Simulation summary

Within GGA-PBE, the (001) facet of monoclinic PdPtTe2 (palladium platinum telluride) [#12] (6.8 Å thick layer) is found to have a work function of 4.53 eV.

orthorhombic Ga2Al3P2As3(100) surface [#44] (6.0 Å thick layer) was studied in GGA-PBE, where its ionization potential (IP) equals 5.35 eV.